First-principles data

Within r2SCAN+rVV10, Al2Se3 (space group Cmce) (no spin) is found to have a density of 3.65 g/cm³ and a cohesive energy of 4.07 eV/atom. Measurements on Al2Se3 (defect wurtzite, P63mc) find a density of 3.91 g/cm³. Measurements on Al2Se3 (phase not stated) find a cohesive energy of 3.93 eV per atom (heats of formation).
Within DFT (r2SCAN), MgLi6Se4 (space group P-42m) is found to have a bulk modulus of 35 GPa.